Calculations on polar orthorhombic (Pca21) HfO2 with Se on 6.25% of the anion sites (stress-free Hf32O60Se4 supercell, lowest-barrier unconstrained polarization reversal pathway found in 32 f.u.) with DFT-PBEsol (remark: not checked against measurements; the path passes a structure below both polar states) yield a polarisation switching barrier of 5.4 meV per formula unit.

With DFT (LDA), we obtain for wurtzite GaN alloyed with Sc at 16.7% of the cation sites ((0001) film, biaxial strain ε = +2%, one Ga40Sc8N48 quasirandom cell, lowest-lying unconstrained +P to −P path found, 48 f.u.) (remark: not checked against measurements) a polarisation switching barrier of 90.8 meV per formula unit.

With r²SCAN+rVV10, we obtain for polar orthorhombic (Pca21) ZrO2 with Ba on 3.12% of the cation sites and compensating vacancies on 1.56% of the O sites ((111) film at +1% biaxial strain, one quasi-random Zr31BaO63 cell, lowest unconstrained path found for polarization reversal in 32 formula units) (remark: not checked against measurements) a polarisation switching barrier of 44.8 meV per formula unit.

With DFT (r2SCAN), we obtain for Ti-doped polar orthorhombic Hf0.5Zr0.5O2 (Pca2₁) with Ti on 18.8% of cation sites (stress-free, one Hf13Zr13Ti6O64 SQS, homogeneous ferroelectric reversal, oxygen shifting across the cation planes via the Pbcm phase) (remark: not checked against measurements) a polarisation switching barrier of 121.8 meV per formula unit, a reaction energy of polarization switching, E_final − E_initial, without dopant rearrangement of 0.2 meV per formula unit and a Psp (half the switching charge along c) of 77.1 μC/cm².